formula & space group & method & result \\
\hline
CsV$_2$MoO$_8$ & #2 & r²SCAN+U & effective mass of holes at 7° to the b-axis 1.6 m₀; hole effective mass at 7° from the normal to the bc plane 12 m₀ \\
CaMnSn2Br8 & P2/m & r²SCAN+U+rVV10 & hole effective mass along a direction 19° from [101] 0.44 m₀; hole effective mass along a direction 22° from [10$\bar{1}$] 1.6 m₀; b-axis hole mass m$_h$,b 9.3 m₀ \\